the gas-phase reaction GaMe2(OEt) → GaMe(OEt) + Me / PBE0-D3(BJ) / length of the Ga-C bond to the dissociating ligand before dissociation: 1.953 Å / summed Wiberg-Mayer bond order to the departing ligand: 0.87 / relaxed bond stiffness (inverse compliance) of the bond being cleaved: 233 N/m / total Bader charge of the departing ligand in the reactant complex: -0.40 e / D_e to unrelaxed fragments: 354 kJ/mol
bare Cu(111), surface Cu atom (bonded to 9 Cu, and to 2 C of the adsorbate; 0.1 Å above the adsorbate-free surface's top heavy atom) beside reacted MgCp2 (split into C5H5Mg (on Cu) and C5H5 (on Cu)), coverage 1.14 per nm² / r2SCAN on r2SCAN+rVV10 geometries (remark: other products may be lower) / Q_Bader of Cu (ground state): 0.12 e / q_Bader(Cu) with the core hole (hole charge included): 0.61 e